Calculated properties

Crystal & Space group & System & Method & Remark & Result \\
\hline
In$_2$PSb & I$\bar{4}$2d & (110)-oriented surface, 6.6 Å film & r²SCAN & - & calculated minimum direct band gap 0.883 eV \\
HfPtS$_6$Zr & P3m1 & - & r2SCAN+D3(BJ) & - & unit-cell parameter a 3.609 Å; lattice constant c 16.90 Å \\
AlZn$_7$ & I4/mmm & - & PET-MAD-S 1.6 (machine-learned potential) & without LO-TO splitting & highest Γ-point phonon frequency 237 cm-1 \\
Co$_3$SnTa$_2$ & - & (10$\bar{1}$0)-oriented slab, about 13 Å thick (on the ordered crystal's own axes), with Ir for the outermost Co & GGA-PBEsol & - & nearest-neighbor distance averaged over all atoms 2.445 Å; out-of-plane distance between the outermost atoms 11.96 Å; nearest-neighbour distance from a substitution site to the rest of the slab 2.565 Å \\